MoZrSi (#62) | r2SCAN, from the Fermi surface | mean plasma frequency: 2.96 eV
NiTiP (#62) | PBEsol, from the Fermi surface | mean plasma frequency: 2.14 eV
YLaSe4 (#99) | r2SCAN, from the Fermi surface | mean plasma frequency: 5.19 eV
BiLuLaO2 (#12) | r2SCAN+rVV10, from the Fermi surface | mean plasma frequency: 3.29 eV
PtW (#51) | r2SCAN, from the Fermi surface | mean plasma frequency: 5.14 eV
Ba6AlSi5 (Amm2) | r2SCAN, from the Fermi surface | mean plasma frequency: 1.95 eV
In4HfPa2 (#127) | r2SCAN, from the Fermi surface | mean plasma frequency: 2.63 eV
RuLaP (#62) | r2SCAN, from the Fermi surface | mean plasma frequency: 2.18 eV
Ga4CoV6 (#123) | r2SCAN, from the Fermi surface | mean plasma frequency: 3.36 eV
Sr2ZnGeN (P21/m) | r2SCAN+rVV10, from the Fermi surface | mean plasma frequency: 2.44 eV
zirconium tritelluride (ZrTe3) (#11) | r2SCAN+rVV10, from the Fermi surface | mean plasma frequency: 3.33 eV
Ca3Sr2Ge3 (#108) | r2SCAN, from the Fermi surface | mean plasma frequency: 0.46 eV